Calculated properties

Q: What does SevenNet-0 (machine-learned potential) give for Mn4CrSi3 (space group No. 140)?
A: The elastic modulus C44 is 32.78 GPa, the ν (Hill average) is 0.372, the longitudinal acoustic velocity (polycrystalline average) is 5.876 km/s, the polycrystalline shear wave velocity is 2.656 km/s and the θD^el is 391.4 K.

Q: What does PET-OMat-S (machine-learned potential) give for BaAuP (space group No. 119) (lattice fixed to that of SrAuP)?
A: The elastic modulus C44 is 33.24 GPa, the ν (Hill average) is 0.316, the longitudinal acoustic velocity (polycrystalline average) is 3.999 km/s, the polycrystalline shear wave velocity is 2.076 km/s and the θD^el is 240.6 K.

Q: What does PET-OMat-S (machine-learned potential) give for CdGaPSe (space group No. 160)?
A: The elastic modulus C44 is 25.00 GPa, the ν (Hill average) is 0.282, the longitudinal acoustic velocity (polycrystalline average) is 4.393 km/s, the polycrystalline shear wave velocity is 2.421 km/s and the θD^el is 275.3 K.

Q: What does MACE-MPA-0 (machine-learned potential) give for Bi3O4Br (space group P4/mmm)?
A: The elastic modulus C44 is 7.28 GPa, the ν (Hill average) is 0.362, the longitudinal acoustic velocity (polycrystalline average) is 3.445 km/s, the polycrystalline shear wave velocity is 1.603 km/s and the θD^el is 201.8 K.

Q: What does PET-OMat-S (machine-learned potential) give for MnFe2Pt2Ni5 (space group No. 99)?
A: The elastic modulus C44 is 101.6 GPa, the ν (Hill average) is 0.327, the longitudinal acoustic velocity (polycrystalline average) is 4.929 km/s, the polycrystalline shear wave velocity is 2.498 km/s and the θD^el is 360.8 K.

Task: estimate the MACE-MPA-0 (machine-learned potential) result for Mg2La2Sb2P (space group No. 139).
Answer: elastic modulus C44 22.78 GPa, ν (Hill average) 0.244, longitudinal acoustic velocity (polycrystalline average) 4.337 km/s, polycrystalline shear wave velocity 2.525 km/s and θD^el 274.8 K

Task: estimate the PET-OMat-S (machine-learned potential) result for LiTi2C (space group R-3m).
Answer: elastic modulus C44 10.87 GPa and ν (Hill average) 0.265

Q: What does PET-OMat-S (machine-learned potential) give for Rh4Co5 (space group No. 139)?
A: The elastic modulus C44 is 137.8 GPa, the ν (Hill average) is 0.160, the longitudinal acoustic velocity (polycrystalline average) is 4.732 km/s, the polycrystalline shear wave velocity is 3.012 km/s and the θD^el is 425.7 K.